Simulation summary

At the HSEsol+SOC level, hexagonal Y3Pt2NiGa3 [#189] shows a calculated bandgap energy of 0.00 eV.
At the PET-MAD-S 1.6+D3(BJ) (machine-learned potential) level, orthorhombic Al2SSe2 [#44] shows a lowest zone-centre optic mode frequency (negative when imaginary) of 96.62 cm⁻¹.
According to r2SCAN, tetragonal AuPd3 [#139] has a calculated density of 13.78 g/cc, a mean nearest-neighbour distance of 2.800 Å, a unit-cell parameter a of 3.960 Å, a unit-cell parameter c of 7.932 Å and a mean distance d_avg of the 12 nearest atoms from the Pd site of 2.802 Å.
According to r2SCAN, rhombohedral Mg3Zn4S5Se2 [#160] (under +3.6% shear between [0001] and [11-20]) has an energy relative to the unstrained structure of 1.715 meV per atom and a shear stress σs of 0.698 GPa.
At the MACE-MPA-0 (machine-learned potential) level, trigonal La2YO3 [#164] ((0001) in-plane biaxial strain of -2.4%) (remark: without LO-TO splitting) shows a highest optical phonon frequency at Γ of 356 cm⁻¹.
According to PBEsol, tetragonal HgCdZn6Se8 [#111] has an electron effective mass of 0.07 m0.
According to r2SCAN+D3(BJ), tetragonal SrAgPO4 [#82] has an electron effective mass of 0.56 m0.
At the r2SCAN+SOC level, monoclinic Y2Fe2CSi2 [#12] shows an average volume per atom of 15.3 Å3/atom.
According to r2SCAN, NiAs-type barium oxide has an average volume per atom of 20.5 Å3/atom.
According to MACE-MPA-0 (machine-learned potential), tetragonal PdAuSn4 [#123] has an average volume per atom of 25.0 Å3/atom.
At the rev-vdW-DF2 level, Rb2CaBrClI2 [Immm] shows an average volume per atom of 39.9 Å3/atom.
According to HSE06, trigonal Hf2NbC3 [#164] (-0.8% uniaxial strain parallel to [0001]) (remark: without LO-TO splitting) has a highest optical phonon frequency at Γ of 675 cm⁻¹.